{"formula": "Mn-doped Σ19 (116)[11̄0] symmetric tilt grain boundary of bcc Mo", "case": "GB solute coverage = 1.63 atoms nm⁻²", "xc": "RPBE", "remark": "the same calculation in r2SCAN missed its lab check", "impurity segregation energy at its preferred segregation site, relative to its preferred site in bulk molybdenum (negative if bound) [eV]": -1.04}